titanium aluminum carbide Ti2AlC [No. 194], MAX phase, relaxed shear along [-12-10] on (10-10)
functional: r2SCAN
ΔV/V_0 at shear strain γ = 21%: 0.7 %
ΔV/V_0 at shear strain γ = 22.8%: 0.4 %
ΔV/V_0 at shear strain γ = 24.5%: 0.0 %

amorphous HfO2 sandwiched between TiN(001) electrodes, O atom (bonded to 2 Hf at 2.03 to 2.17 Å and 1 Ti at 2.15 Å; bonded to the added Ti; 4.3 Å into the amorphous HfO2 from the electrode's outer plane) at Ti on Hf's site (2.1 Å into the amorphous HfO2 from the electrode's outer plane) in a stack
functional: LAK ΔSCF on r2SCAN geometries
remark: atoms' shifts narrowly missed their lab check; one small model of the interface; the stack has a lower, rebuilt form; the oxide's binding energies are probably too high
O 1s BE (vs. E_F, calibrated to one measured line): 531.12 eV

low quartz (silicon(IV) oxide), F_i-Zr_Si, charge 0, spin 1/2, about C1 symmetry, nucleus: Zr with 4 O at 1.91 to 2.16 Å and 1 F at 2.07 Å, part of the defect, 2.16 Å from the atom with the most spin
functional: PBEsol on HSE06 geometries
remark: the isotropic part is numerically unsure by about 3 MHz; the isotropic part lacks core polarization
isotropic component of the ⁹¹Zr hyperfine tensor: 15.0 MHz

β-ZrF4(100) surface, ligand transfer F* + TiBr4 → Br* + TiFBr3, which hands Br to a top Zr atom (originally bonded to 6 F), surface unit cell of 1.54 nm²
functional: r2SCAN+rVV10
remark: not checked against measurements
reactant adsorption energy before reaction (negative means binding): -0.91 eV
reaction energy from the separated reactants to the separated products: 0.07 eV
reaction energy before product desorption, relative to the separated reactants: -0.83 eV
ΔE_des of the gaseous product: 0.89 eV

InP [F-43m], Ga on In's site at the P core of the 30° Shockley partial, Burgers vector 1/6⟨112⟩, line along ⟨110⟩, glide plane (111), core structure: glide set, with its core atoms paired along the line, one defect per 16.7 Å of line
functional: dielectric-dependent r2SCAN hybrid on r2SCAN geometries
remark: the same calculation in r2SCAN missed its lab check in Si
dislocation binding energy of the defect with charge 0, positive if attractive: 0.15 eV

the reaction Co(EtCp)* → Co(cyclo[C(CHCH3)CHCHCHCH])* + H* on Co/Si-terminated CoSi2(110)
functional: RPBE//rev-vdW-DF2
remark: this method puts whole depositions too far uphill; the surface itself rearranges
reaction energy E_rxn, non-interacting separate adsorbates: 0.55 eV

CH2NCCH adsorbed on Al/Cu-terminated η2-CuAl(001) (axes b < c < a)
functional: RPBE//rev-vdW-DF2
remark: the same calculation in rev-vdW-DF2 missed its lab check on binding energies
adsorption free energy in the harmonic approximation at 200 °C and 10 Pa: -1.13 eV
adsorption free energy in the harmonic approximation at 300 °C and 10 Pa: -0.83 eV
adsorption free energy in the harmonic approximation at 400 °C and 10 Pa: -0.54 eV

zircon-type ZrSiO4, P_Si-F_O, charge -1, spin 1/2, about C1 symmetry, nucleus: O with 1 P at 1.65 Å and 2 Zr at 2.18 to 2.24 Å, 4.21 Å from the atom with the most spin
functional: HSE06
remark: this charge is never the stable one
integrated p spin density inside the atomic PAW sphere: 0.008 electrons